Calculated properties

We ran rev-vdW-DF2 on CHC(ads) → C2(ads) + H(ads) on the Ru(0001) surface (remark: not checked against measurements) and found that its reaction energy at infinite separation of the adsorbed species is 0.48 eV.

We ran rev-vdW-DF2//r²SCAN+rVV10 on the reaction Si(nBu)(OH)3 → Si(nBu)(OH)2* + OH* (Si(nBu)(OH)3 = butyltrihydroxysilane) on bare Mo(110) slab (1.12 nm² periodic slab model) (remark: not checked against measurements) and found that its annealed-surface reaction energy, separated reactants to adsorbed products is -2.28 eV.